Simulation summary

When the first transition structure for hydrolytic scission of the Ge-Si bond of Ge(SiH3)(OH)2-SiH3, a molecular model of SiGe, in water (4 further explicit waters, in pure water, associative path; at this point: Ge-O forms and 2 H transfers) is calculated with ωB97M-V/SMD//B3LYP-D4, the Wiberg bond index (WBI) for the Ge-Si bond to the departing group is 0.94, the intrinsic atomic orbital partial charge on the central germanium atom is 0.85 e, the IAO charge q(Si) of the leaving atom is 0.40 e and the bond order (Wiberg) of the nascent Ge–O bond is 0.41.